DFT results

| Formula | Symmetry | System | Theory | Remark | Reduction of the lattice thermal conductivity at 300 K [%] | Added thermal resistivity at 300 K [m K/kW] |
|---|---|---|---|---|---|---|
| 4H-SiC | P63mc | Cu on Si's site, 4H polytype, hexagonal (h) Si site, charge -2, 1 unpaired electron, no free-carrier scattering, 1e20 defects/cm³, averaged over directions | r2SCAN + T-matrix and Boltzmann transport | this method missed its lab check on dopants that give free carriers; the defect's scattering is probably a little low; leaves out scattering by the defect's spin or reorientation; rough, as its electronic state depends on the k-points; sensitive to a small gap between the defect's levels | 63 | 4.0 |
| rhombohedral indium gallium zinc oxide | R3m | cerium atom occupying a gallium lattice site, ordered host, defect charge +1, defect density 1E20/cm³, carrier scattering of phonons omitted, direction-averaged | HSE06 (partly with r2SCAN force constants) + T-matrix and Boltzmann transport | the same calculation in r2SCAN missed its lab check on dopants that give free carriers; the defect's scattering is probably a little low; the real, disordered material conducts heat much less well; probably a little high, from the phonon mesh | 20 | 10 |
| monoclinic HfO2 | P21/c | Mg on Hf's site, charge +1, 1 unpaired electron, no free-carrier scattering, 1e20 defects/cm³, averaged over directions | r2SCAN + T-matrix and Boltzmann transport | this method missed its lab check on dopants that give free carriers; the defect's scattering is probably a little low; leaves out scattering by the defect's spin or reorientation; the host's anharmonic force constants fit less well than usual; rough, as a distortion around the defect is nearly unstable | 34 | 39 |
| zinc-blende BP | F-43m | interstitial Ti, charge +1, 3 unpaired electrons, no free-carrier scattering, 1e20 defects/cm³ | HSE06 (partly with r2SCAN force constants) + T-matrix and Boltzmann transport | the same calculation in r2SCAN missed its lab check on dopants that give free carriers; leaves out scattering by the defect's spin or reorientation | 63 | 3.2 |
| sapphire (aluminum oxide) | - | iron interstitial, 1×10²⁰ defects per cm³ in the +3 charge state, 1 unpaired spin each, without phonon-carrier scattering, isotropic average | PBEsol (partly with r2SCAN force constants) + T-matrix and Boltzmann transport | the same calculation in r2SCAN missed its lab check on dopants that give free carriers; the defect's scattering is probably a little low; leaves out scattering by the defect's spin or reorientation; sensitive to a small gap between the defect's levels | 28 | 11 |
| zinc-blende aluminum arsenide | F-43m | nickel atom occupying an aluminum lattice site, charge state 0, 3 unpaired spins, defect concentration 1e20 cm⁻³ | PBEsol (partly with r2SCAN force constants) + T-matrix and Boltzmann transport | the same calculation in r2SCAN missed its lab check; leaves out scattering by the defect's spin or reorientation | 34 | 7.3 |
| zinc-blende gallium(III) arsenide | F-43m | tin atom occupying an arsenic lattice site, defect charge +1, spin moment 2 μB, concentration 1·10²⁰ cm⁻³, neglecting scattering by free electrons and holes | PBEsol (partly with r2SCAN force constants) + T-matrix and Boltzmann transport | the same calculation in r2SCAN missed its lab check on dopants that give free carriers; the defect's scattering is probably a little low; leaves out scattering by the defect's spin or reorientation; rough, as its electronic state depends on the k-points | 40 | 19 |
| zinc-blende ZnSe | F-43m | tin atom occupying a selenium lattice site, charge state 0, 2 unpaired spins, defect concentration 1e20 cm⁻³ | r2SCAN + T-matrix and Boltzmann transport | this method missed its lab check; leaves out scattering by the defect's spin or reorientation; rough, as its electronic state depends on the k-points; rough, as a distortion around the defect is nearly unstable | 56 | 71 |
| zinc-blende Ge0.5Si0.5 | - | carbon interstitial, ordered cell, 1 × 10²⁰ defects per cm³, each with charge +1 and 1 unpaired spin, no phonon scattering by free carriers | PBEsol (partly with r2SCAN force constants) + T-matrix and Boltzmann transport | the same calculation in r2SCAN missed its lab check on dopants that give free carriers; leaves out scattering by the defect's spin or reorientation; from a small supercell, whose images affect the defect strongly; the real, disordered material conducts heat much less well | 65 | 17 |
| wurtzite gallium(III) nitride | - | tantalum interstitial, q = +3, defect density 1×10²⁰ cm⁻³, without phonon-carrier scattering, orientational average | PBEsol (partly with r2SCAN force constants) + T-matrix and Boltzmann transport | the same calculation in r2SCAN missed its lab check on dopants that give free carriers; the defect's scattering is probably a little low; rough, as a distortion around the defect is nearly unstable | 82 | 20 |